* rock-salt MgSe in Fm-3m: HSE06 computed band gap 2.67 eV [observed: MgSe (zincblende, F-43m): band gap 4.0 eV]